DFT results

Within HSE06 hybrid DFT, neutral antisite Rh on the Zr sublattice in ZrRhAs (P31m) (27-site supercell) is found to have a density of states N(E) averaged over approximately EF ± 0.4 eV of 0.383 states/eV per atom.
Within HSE06 hybrid DFT, HfTaCN (P3m1) is found to have a density of states N(E) averaged over approximately EF ± 0.4 eV of 0.144 states/eV per atom.
Li substituting for Cu in Ag3Cu2 (I4/mmm) (1 in 10) was studied in DFT (PBEsol) (remark: doubtful), where its density of states N(E) averaged over approximately EF ± 0.4 eV equals 0.255 states/eV per atom.
An In-for-W substitution (site 2 of 2) in WN (P6₃mc) (on 1 of 16 sublattice sites) was studied in DFT (PBEsol), where its density of states N(E) averaged over approximately EF ± 0.4 eV equals 0.406 states/eV per atom.
Within r2SCAN+D3(BJ), a neutral Rh-on-Zn antisite in RhPt2Zn4 (I4/mmm) (28-atom cell) is found to have a density of states N(E) averaged over approximately EF ± 0.4 eV of 0.344 states/eV per atom.
Within mBEEF, SrCu3 (R-3m) is found to have a density of states N(E) averaged over approximately EF ± 0.4 eV of 0.375 states/eV per atom.
Within vdW-DF2, La2CuO4 (Cmce) is found to have a density of states N(E) averaged over approximately EF ± 0.4 eV of 0.150 states/eV per atom.
Neutral antisite Mg on the Rh sublattice in MgRhIn₂ (Cmcm) (24-site supercell) was studied in HSE06 hybrid DFT, where its density of states N(E) averaged over approximately EF ± 0.4 eV equals 0.331 states/eV per atom.
A Mo-for-Zr substitution in ZrB₂ (P-3m1) (on 1 of 18 sublattice sites) was studied in r2SCAN+D3(BJ)-ATM, where its density of states N(E) averaged over approximately EF ± 0.4 eV equals 0.147 states/eV per atom.
Within DFT (PBEsol), a Fe-for-Ti substitution (12-fold site) in Ti₃B₄ (Immm) (x_Fe = 6.67%) is found to have a density of states N(E) averaged over approximately EF ± 0.4 eV of 0.430 states/eV per atom, a spin polarization P close to the Fermi level of 2.19 %, a net spin magnetisation per cell of 0.828 Bohr magnetons and a maximum site-projected spin moment of 0.910 Bohr magnetons.
PtSnNb₂S₈ (Pm) was studied in r2SCAN+rVV10, where its density of states N(E) averaged over approximately EF ± 0.4 eV equals 0.313 states/eV per atom.
A Sn-for-Si substitution in HfWSi (Pnma) (on 1 of 8 sublattice sites) was studied in HSEsol, where its density of states N(E) averaged over approximately EF ± 0.4 eV equals 0.310 states/eV per atom.